Relaxed structures from a DFT study of a free-standing (001) film of 4 cation layers cut from tetragonal (P42/nmc) Hf0.5Zr0.5O2; indexed on a 3.6 × 3.6 × 5.2 Å cell, Hf and Zr in alternate planes, with 2 H2O taken up on each face per 26 Å² cell

They can include metastable forms, forms that only their symmetry keeps from distorting, and reference structures, such as a clean host or a free molecule. Many lattices were held, and may come from another functional. Learned potentials proposed many of the starting structures, and made any amorphous part.

A film (8 H, 4 Hf, 20 O and 4 Zr atoms), relaxed in r2SCAN+rVV10:
36
Lattice="5.0628 0 0 0 5.0632 0 0 0 26.7" pbc="T T F"
H 3.829 1.244 6.998
O 4.731 1.388 7.303
H 1.535 3.913 7.32
H 0.087 0.496 7.482
O 0.995 4.237 8.048
O 3.505 3.62 8.336
H 2.487 2.389 8.474
O 1.844 1.642 8.632
Hf 5.023 2.663 9.21
Zr 2.533 4.923 9.555
O 4.351 0.922 10.022
O 1.24 3.579 10.586
O 3.807 3.634 10.876
O 1.798 0.9 11.336
Hf 5.062 4.989 11.862
Zr 2.511 2.608 12.191
O 4.335 1.597 12.739
O 1.24 3.98 13.203
O 3.792 3.983 13.464
O 1.797 1.623 13.982
Hf 5.051 2.626 14.49
Zr 2.553 5.007 14.823
O 4.369 0.923 15.382
O 1.279 3.644 15.791
O 3.816 3.578 16.084
O 1.844 0.901 16.698
Hf 0.04 4.919 17.117
Zr 2.535 2.653 17.487
O 4.456 1.614 18.073
H 0.024 2.368 18.22
O 1.044 3.636 18.346
O 3.619 4.247 18.621
H 2.692 0.491 19.226
H 4.167 3.932 19.349
O 2.262 1.369 19.432
H 1.354 1.191 19.702

A film (8 H, 4 Hf, 20 O and 4 Zr atoms), relaxed in r2SCAN+rVV10:
36
Lattice="5.0628 0 0 0 5.0632 0 0 0 26.3" pbc="T T F"
H 1.225 3.696 7
H 3.795 3.644 7.164
H 4.893 0.232 7.664
O 0.842 4.048 7.806
H 2.326 2.236 7.903
O 4.198 0.861 7.967
O 3.404 3.386 8.003
O 1.605 1.574 8.071
Zr 2.516 5.059 9.115
Hf 5.047 2.451 9.163
O 3.558 1.384 10.245
O 1.366 3.711 10.269
O 3.891 3.849 10.472
O 1.105 1.226 10.601
Zr 2.529 2.549 11.711
Hf 5.02 5.008 11.652
O 4.137 1.492 12.609
O 1.189 3.934 12.846
O 3.711 3.894 13.109
O 1.63 1.489 13.416
Hf 5.023 2.604 14.144
Zr 2.537 5.016 14.433
O 4.318 0.909 15.083
O 1.307 3.623 15.414
O 3.829 3.558 15.733
O 1.805 0.92 16.272
Hf 0.041 4.901 16.757
Zr 2.542 2.634 17.118
O 4.459 1.59 17.739
H 0.026 2.345 17.868
O 1.06 3.622 17.979
O 3.624 4.227 18.261
H 2.681 0.448 18.846
O 2.235 1.324 19.032
H 4.165 3.918 18.995
H 1.327 1.141 19.3

A film (8 H, 4 Hf, 20 O and 4 Zr atoms), relaxed in r2SCAN+rVV10:
36
Lattice="5.0628 0 0 0 5.0632 0 0 0 26.5" pbc="T T F"
H 3.212 1.475 7.014
O 2.256 1.32 7.063
H 0.252 3.814 7.132
H 1.824 2.197 7.215
O 0.794 3.545 7.882
O 4.957 1.101 8.189
H 4.31 0.343 8.343
O 3.36 4.183 8.639
Zr 1.692 0.158 9.04
Hf 4.507 2.754 9.474
O 2.819 1.643 9.8
O 1.001 3.867 10.467
O 0.5 1.271 10.768
O 3.732 3.481 11.324
Zr 2.068 2.339 11.716
Hf 4.939 4.876 12.144
O 3.272 0.932 12.501
O 1.414 3.779 13.124
O 0.918 1.304 13.416
O 4.15 4.137 14.003
Zr 2.492 0.213 14.385
Hf 0.299 2.755 14.81
O 3.694 1.627 15.185
O 1.832 3.83 15.771
O 1.334 1.238 16.071
O 4.602 3.471 16.701
Zr 2.934 2.331 17.065
Hf 0.693 4.928 17.473
O 4.068 0.888 17.879
H 3.117 4.762 18.179
O 2.456 4.011 18.339
O 1.538 1.517 18.661
H 0.533 2.895 19.286
H 2.062 1.231 19.416
O 0.113 3.784 19.417
H 4.219 3.647 19.486
